hybrid DFT (HSE06) predicts that Sn₄GeSe₆ in C2/m, No. 12 has an E_form of -0.3 eV/atom. hybrid DFT (HSE06) gives HgZnBe₂S₄ in P-42m, No. 111 (+1% biaxial strain in the (001) plane) (remark: without LO-TO splitting) a highest-frequency Γ mode without LO–TO splitting of 537 cm-1. hybrid DFT (HSE06) gives Rb₄Br₂IClF₄ in Amm2, No. 38 a calculated minimum direct band gap of 3.532 eV and a hole effective mass (harmonic mean over directions) of 2.277 m_e. DFT-LDA predicts that ScVO2Cl2 in Pmm2 (remark: doubtful: it includes the strain energy of another functional's geometry) has a mixing enthalpy with respect to Pmmn ScOCl and Pmmn VOCl of 23.52 meV atom⁻¹. DFT (r2SCAN) gives Ru₂MoHf₃ in P4/mmm, No. 123 a cell parameter a of 3.239 angstrom, a lattice parameter c of 9.882 angstrom, a volumetric mass density of 13.36 g cm⁻³ and a mean nearest-neighbor separation of 2.812 angstrom. DFT-LDA predicts that BeSe in P4/nmm, No. 129 (+0.5% uniaxial strain along [100]) has a volume of 18 A^3/atom. DFT (r2SCAN) predicts that Ga₃CdSc₂ in P3m1, No. 156 has a phonon-limited basal-plane resistivity at 300 K of 38.03 micro-ohm cm, a 300 K lattice-scattering resistivity along c of 154.1 micro-ohm cm, a λ of 0.480 and an electronic MFP λe (T = 300 K) of 4.465 nm. DFT (PBEsol) gives InCuTe₂ in R3m, No. 160 a K0 of 49 GPa. In experiments on InCuTe2 (chalcopyrite, I-42d), the bulk modulus is 45.4 GPa. hybrid DFT (HSE06) predicts that W₄Si₃Ge in C2/m, No. 12 (on the lattice of Ti4Si3Ge) has a calculated band gap of 0.0 eV. DFT (PBEsol) gives AgMgBa in P4/nmm, No. 129 a lowest zone-centre optic mode frequency (negative when imaginary) of 53.41 cm-1, a phonon-limited basal-plane resistivity at 300 K of 27.23 micro-ohm cm, a 300 K lattice-scattering resistivity along c of 94.15 micro-ohm cm, a λ of 0.578 and an electronic MFP λe (T = 300 K) of 5.174 nm. hybrid DFT (HSE06) predicts that Al₃CuRu₂ in Cmmm, No. 65 has a density of states N(E) averaged over approximately EF ± 0.2 eV of 0.212 states/eV per atom. PBEsol0+SOC gives Ga5P2As2Sb in R3m (+1% biaxial strain in the (10-10) plane, other dimensions held) a calculated minimum direct band gap of 0.878 eV, a strain energy per atom of 2.706 meV atom⁻¹ and a mean biaxial stress (tension positive) of 1.888 GPa. DFT (r2SCAN) predicts that FeSi-type RuSi (+1.5% uniaxial strain along [001]) has a lowest zone-centre optic mode frequency (negative when imaginary) of 165.1 cm-1. DFT (r2SCAN) gives SrYPt2 in Amm2 an E_form of -1.1 eV/atom. MACE-MPA-0 (machine-learned potential) gives In2CO in R-3m a volume of 15 A^3/atom. DFT (PBEsol) gives TiPtRu2 in P4/mmm (on the lattice of TiPtNi2) a density of states N(E) averaged over approximately EF ± 0.2 eV of 0.896 states/eV per atom, an average electron speed at the Fermi level of 4.624 10⁵ m/s, a polarization-averaged intraband plasma energy of 7.219 eV, a ħω_p,ab of 7.378 eV, an intraband plasma frequency ωp (E ∥ c) of 6.890 eV and a ρ0λ averaged over transport directions of 5.315 10⁻¹⁶ Ω m². HLE16 gives GaAsSiS in P3m1, No. 156 a calculated minimum direct band gap of 1.994 eV. GFN1-xTB (tight binding) gives Al4P2AsSb in P-42m an elastic constant C44 of 14.09 GPa, a Poisson's ratio (Hill) of 0.352, a theoretical Vickers hardness (Hv, empirical model) of 2.877 GPa, a longitudinal sound speed in the polycrystalline material of 4.936 km/s, a polycrystalline transverse sound velocity of 2.357 km/s and a Debye temperature (elastic) of 280.9 K. PET-OMAD-S (machine-learned potential) predicts that PbAgSb in F-43m, No. 216 (remark: without LO-TO splitting) has a highest-frequency Γ mode without LO–TO splitting of 98 cm-1. GLLB-SC predicts that AuF in I41/amd has an effective mass of electrons of 1.77 m_e. PET-OMat-S+D3(BJ) (machine-learned potential) predicts that Li₁₂SbAs₃ in Pm-3m, No. 221 has a volume of 14 A^3/atom. DFT (r2SCAN) gives Ni₂Pt₂Cr in C2/m, No. 12 (remark: not the ground state) a mean Cr-site bond distance (CN = 12) of 2.654 angstrom. HSE06+D3(BJ) predicts that Pt₂Hf₂Se₇Te in Pm, No. 6 (remark: doubtful: it includes the strain energy of another functional's geometry) has an E_form of -0.9 eV/atom. r2SCAN+D3(BJ)-ATM predicts that Mg₂SO in Cmmm, No. 65 (+5.4% shear strain between [010] and [100]) has a strain energy per atom of 2.224 meV atom⁻¹ and a shearing stress (τ) of 0.781 GPa.